According to HSE06 (partly with r2SCAN force constants) + T-matrix and Boltzmann transport, gadolinium incorporated on the silicon sublattice (GdSi) in 4H-silicon carbide (No. 186) (4H polytype, quasi-cubic (k) Si site, charge -1, no free-carrier scattering, 1e20 defects/cm³, averaged over directions) (remark: the same calculation in r2SCAN missed its lab check on dopants that give free carriers; the defect's scattering is probably a little low; from a small supercell, whose images affect the defect strongly) has a lattice thermal conductivity at 200 K of 177 W/(m K), a lattice thermal conductivity at 400 K of 112 W/(m K) and a lattice thermal conductivity at 600 K of 84.3 W/(m K).